DFT results

r2SCAN+rVV10 gives the (110) surface of InNbO4 (space group C2/m) (11.1 Å film) (remark: doubtful: it includes the strain energy of another functional's geometry) a γ_surf of 0.9 J m-2. HSE predicts that a (110) slab of Ni5In3Sn2 (space group Cmcm, No. 63) (7.9 Å thin film) (remark: doubtful: it includes the strain energy of another functional's geometry) has a γ_surf of 1.4 J m-2. r2SCAN+SOC predicts that a (110) slab of ZrPtPdIn (space group F-43m, No. 216) (4.6 Å thin film) (remark: doubtful: it includes the strain energy of another functional's geometry) has a γ_surf of 1.4 J m-2. rVV10 gives a (100) slab of SrMgZn2F8 (space group Cmmm, No. 65) (10.1 Å thin film) (remark: doubtful: it includes the strain energy of another functional's geometry) a γ_surf of 0.7 J m-2. GGA-PBEsol gives a (110) slab of TiCoAl (space group Cmcm, No. 63) (10.9 Å thin film) a γ_surf of 2.4 J m-2. optB86b-vdW gives the (11-20) surface of RhAl3 (space group P63/mmc) (10.6 Å film) (remark: doubtful: it includes the strain energy of another functional's geometry) a γ_surf of 1.4 J m-2. HSE predicts that a (110) slab of Cd2SeTe (space group Pmc2_1, No. 26) (11.5 Å thin film) has a γ_surf of 0.2 J m-2. DFT-LDA gives a (110) slab of Zr3ZnIn2 (space group P4/mmm, No. 123) (4.4 Å thin film) (remark: doubtful: it includes the strain energy of another functional's geometry) a γ_surf of 1.6 J m-2. GGA-PBEsol predicts that a (110) slab of NbAu4 (space group I4/m, No. 87) (13.5 Å thin film) has a γ_surf of 1.3 J m-2. PET-OMat-S (machine-learned potential) predicts that the (110) surface of TiAu2Cu (space group P4/mmm) (8.4 Å film) has a γ_surf of 1.3 J m-2. WC gives the (100) surface of SrLaAgSe3 (space group P21/m) (22.9 Å film) (remark: doubtful: it includes the strain energy of another functional's geometry) a γ_surf of 0.8 J m-2. r2SCAN+rVV10 predicts that a (010) slab of V3Mo (space group Immm, No. 71) (12.8 Å thin film) has a γ_surf of 3.1 J m-2. HISS predicts that a (010) slab of Ti3Pt2PdZn2Al (space group Amm2, No. 38) (19.3 Å thin film) (remark: doubtful: it includes the strain energy of another functional's geometry) has a γ_surf of 2.3 J m-2. r²SCAN predicts that the (110) surface of Ca3Ir2B (space group C2/c) (12.2 Å film) has a γ_surf of 1.0 J m-2. HSE predicts that a (111) slab of ZrCd3 (space group Pm-3m, No. 221) (7.5 Å thin film) (remark: doubtful: it includes the strain energy of another functional's geometry) has a γ_surf of 1.2 J m-2. rigid-ion Morse (force field) predicts that the (001) surface of Sc2TiO5 (space group Cmcm) (5.0 Å film) has a γ_surf of 1.5 J m-2. HSE gives a (110) slab of Ca3Zn2Ge4 (space group C2/m, No. 12) (11.7 Å thin film) (remark: doubtful: it includes the strain energy of another functional's geometry) a γ_surf of 0.7 J m-2. DFT-LDA predicts that a (100) slab of V5Al2 (space group C2/m, No. 12) (13.7 Å thin film) (remark: doubtful: it includes the strain energy of another functional's geometry) has a γ_surf of 2.6 J m-2. r²SCAN predicts that the (001) surface of BaAgSi (space group P213) (10.2 Å film) has a γ_surf of 0.8 J m-2. WC gives a (0001) slab of Ca2Pd6Sn (space group P-3m1, No. 164) (11.9 Å thin film) (remark: doubtful: it includes the strain energy of another functional's geometry) a γ_surf of 1.1 J m-2. WC gives a (11-20) slab of KMnVF6 (space group P312, No. 149) (5.5 Å thin film) (remark: doubtful: it includes the strain energy of another functional's geometry) a γ_surf of 0.5 J m-2. GGA-PBEsol gives a (11-20) slab of HfTi3As2P2 (space group P3m1, No. 156) (5.3 Å thin film) a γ_surf of 1.9 J m-2. BLYP gives a (100) slab of IrCo5Ni (space group I4mm, No. 107) (6.3 Å thin film) (remark: doubtful: it includes the strain energy of another functional's geometry) a γ_surf of 2.0 J m-2. vdW-DF2 predicts that a (0001) slab of Fe4CoAl2 (space group R-3m, No. 166) (17.3 Å thin film) has a γ_surf of 2.2 J m-2. r²SCAN predicts that a (0001) slab of Pd3Te2 (space group R32, No. 155) (10.6 Å thin film) has a γ_surf of 1.1 J m-2. GGA-PBEsol gives a (110) slab of Y2V2O7 (space group C2/m, No. 12) (5.3 Å thin film) a γ_surf of 1.1 J m-2. HSE gives a (110) slab of Sc2ZrPd (space group P4/mmm, No. 123) (4.6 Å thin film) (remark: doubtful: it includes the strain energy of another functional's geometry) a γ_surf of 1.2 J m-2. r²SCAN gives a (100) slab of K2CdCl4 (space group C2/m, No. 12) (11.5 Å thin film) a γ_surf of 0.2 J m-2. GGA-PBEsol predicts that a (100) slab of BaPt2Zn4 (space group P4_2/mnm, No. 136) (11.8 Å thin film) has a γ_surf of 1.3 J m-2. DFT-LDA predicts that a (0001) slab of ilmenite-type ZnSnO3 (4.7 Å thin film) (remark: doubtful: it includes the strain energy of another functional's geometry) has a γ_surf of 0.6 J m-2. HSE predicts that the (100) surface of MoB (space group I41/amd) (6.2 Å film) (remark: doubtful: it includes the strain energy of another functional's geometry) has a γ_surf of 4.0 J m-2. r2SCAN+D3(BJ)-ATM predicts that the (001) surface of Sc4In2O (space group I4/mmm) (22.6 Å film) has a γ_surf of 0.9 J m-2.